{"formula": "(010)-oriented NbCoB2 surface", "sg": "No. 62", "case": "7.9-Å-thick slab", "xc": "r²SCAN", "work function [eV]": 4.47}
{"formula": "Sc4AgZn2In", "sg": "No. 166", "case": "gallium on the zinc site (Ga(Zn)), 1 out of 8", "xc": "r²SCAN", "substitution energy [eV]": -0.52}
{"formula": "Ti5TaN6", "sg": "No. 12", "case": "neutral helium interstitial (He(i)), 36-atom supercell, referenced to the pure elements", "xc": "PET-OMat-S (machine-learned potential)", "formation energy [eV]": 3.33}
{"formula": "(11-20)-oriented MgSn4Te5 surface", "sg": "No. 166", "case": "4.4-Å-thick slab", "xc": "HSE03", "ionization energy [eV]": 5.25}
{"formula": "purple plague (AuAl2)", "sg": "No. 225", "case": "magnesium on the aluminum site (Mg(Al)), 12.5% Mg-doped", "xc": "r²SCAN", "lattice constant a [Å]": 6.055, "mean distance from the doped site to its 4 nearest neighbours [Å]": 2.677, "change in volume per atom [%]": 2.218}
{"formula": "(11-20)-oriented TiPtGa surface", "sg": "No. 194", "case": "4.4-Å-thick slab", "xc": "TM", "work function [eV]": 4.72}
{"formula": "CoNiCu2", "sg": "P3m1", "case": "(11-20) surface, 3.7 Å film", "xc": "EAM (force field)", "surface energy [J/m2]": 1.96}
{"formula": "AuCuSn2", "sg": "No. 156", "case": "antimony on the tin site (Sb(Sn)) (site 1 of 8), 1 out of 24", "xc": "r²SCAN", "density of states within about 0.4 eV of the Fermi level [states/eV per atom]": 0.334}
{"formula": "Zr2Pd9Cu", "sg": "P4/mmm", "case": "Ti substituting for Zr, 1 in 4", "xc": "vdW-DF2", "remark": "doubtful: it includes the strain energy of another functional's geometry", "substitution energy [eV]": 0.88}
{"formula": "BaAl2S4", "case": "(100)-oriented slab, approximately 8 Å thick, indexed in the ordered unit cell, with Te on the outermost S sites", "xc": "PBEsol", "electron affinity [eV]": 3.25}
{"formula": "Pd3Ag4", "sg": "No. 71", "xc": "WC", "density of states within about 0.2 eV of the Fermi level [states/eV per atom]": 0.372}
{"formula": "(010)-oriented Sc3SiSe2 surface", "sg": "No. 71", "case": "10.8-Å-thick slab", "xc": "r2SCAN+D3(BJ)-ATM+SOC", "work function [eV]": 3.50}
{"formula": "UCdO4", "sg": "Cmmm", "case": "neutral O vacancy (3-fold site), 24-atom cell", "xc": "PBEsol", "mean outward shift of the defect site's first shell of neighbours [Å]": 0.035, "largest shift of a host atom [Å]": 0.113}
{"formula": "TiAgAl2", "sg": "No. 99", "xc": "PBEsol", "volume [Å³/atom]": 16.1}
{"formula": "V3Rh5", "sg": "No. 38", "case": "neutral missing rhodium atom (Va(Rh)) (site 1 of 3), 32-atom simulation cell, Rh-rich chemical potentials", "xc": "MACE-MPA-0 (machine-learned potential)", "formation energy [eV]": 2.15}
{"formula": "(10-10)-oriented Sc6MnAs2 surface", "sg": "No. 189", "case": "6.2-Å-thick slab", "xc": "HSE06", "density of states within about 0.2 eV of the Fermi level [states/eV per atom]": 0.847}
{"formula": "Sr2PdGe2", "sg": "C2/m", "case": "neutral Ge vacancy (9-fold site), 30-atom cell, from the pure elements", "xc": "PBEsol", "formation energy [eV]": 1.54}
{"formula": "Ag2Cu5", "sg": "No. 166", "xc": "r²SCAN", "volume [Å³/atom]": 13.3}
{"formula": "B2 RuSi", "case": "zinc on the ruthenium site (Zn(Ru)), 1 out of 16", "xc": "r²SCAN", "lattice constant a [Å]": 2.920, "mean distance from the doped site to its 8 nearest neighbours [Å]": 2.556, "change in volume per atom [%]": 0.662}
{"formula": "Nb2PtPd9", "sg": "No. 123", "xc": "r²SCAN", "lattice constant a [Å]": 3.933, "lattice constant c [Å]": 11.81}
{"formula": "InSiTe3", "sg": "No. 162", "case": "lutetium on the indium site (Lu(In)), 1 out of 6", "xc": "SCAN+rVV10", "remark": "doubtful: it includes the strain energy of another functional's geometry", "substitution energy [eV]": -2.65}
{"formula": "IrCo5", "sg": "No. 189", "case": "zinc on the cobalt site (Zn(Co)) (next to 9 Co and 3 Ir), 1 out of 30", "xc": "N12", "density of states within about 0.4 eV of the Fermi level [states/eV per atom]": 1.273, "spin polarisation near the Fermi level [%]": -21.36, "largest spin moment on one atom [μB]": 1.631}
{"formula": "(100)-oriented ordered Ba0.5Ca0.5 surface", "sg": "No. 129", "case": "9.3-Å-thick slab", "xc": "PBEsol", "density of states within about 0.2 eV of the Fermi level [states/eV per atom]": 1.517}
{"formula": "Ni3N", "sg": "P6322", "case": "Sn substituting for Ni, 1 in 18", "xc": "r2SCAN+rVV10", "density of states within about 0.4 eV of the Fermi level [states/eV per atom]": 0.526}